SrIrSi (space group P2_13), 193Ir Mössbauer spectrum | r2SCAN | quadrupolar splitting for Ir: 4.00 mm/s | EFG Vzz (Ir): 25.9 ×10²¹ V/m² | Ir-site field-gradient asymmetry parameter: 0.00